First-principles data

compound; symmetry; theory; remark; Ga2BP3–Ga2BSb3 mixing energy (Cc endmembers as reference) [meV per atom]
Ga2BSbP2; P1; r²SCAN; doubtful: it includes the strain energy of another functional's geometry; 73.71